{"compound": "WMoS4", "space_group": "P-6m2", "system": "neutral W vacancy, W-rich", "method": "r2SCAN+rVV10", "defect formation enthalpy ΔHf [eV]": 6.8}
{"compound": "Cr5Si3", "space_group": "I4/mcm", "system": "neutral Si vacancy (VSi), under Si-rich growth conditions, 4a site at x = 0, y = 0, z = 0.25", "method": "r2SCAN", "defect formation enthalpy ΔHf [eV]": 1.0}
{"compound": "Pd2Al", "space_group": "Pnma", "system": "neutral Pd vacancy, site 4c at 0.16 0.25 0.57, Pd-rich", "method": "r2SCAN", "defect formation enthalpy ΔHf [eV]": 1.8}
{"compound": "ZnMn3N antiperovskite", "system": "neutral Mn vacancy (VMn), Mn-rich conditions", "method": "r2SCAN", "defect formation enthalpy ΔHf [eV]": 0.9}
{"compound": "Ti2C", "space_group": "Fd-3m", "system": "neutral C vacancy, C-rich", "method": "r2SCAN", "defect formation enthalpy ΔHf [eV]": 3.3}
{"compound": "InZr2C MAX phase", "system": "neutral Zr vacancy (VZr), Zr-rich conditions", "method": "r2SCAN", "defect formation enthalpy ΔHf [eV]": 5.4}
{"compound": "PtYP", "space_group": "P-6m2", "system": "neutral Pt vacancy (VPt), Pt-rich conditions", "method": "r2SCAN", "defect formation enthalpy ΔHf [eV]": 1.9}
{"compound": "Zr6Ru7Ga16", "space_group": "Fm-3m", "system": "neutral Ga vacancy, site 32f at 0.12 0.12 0.12, Ga-rich", "method": "r2SCAN", "remark": "ends as Ru on Ga's site beside a vacancy of Ru", "defect formation enthalpy ΔHf [eV]": 0.5}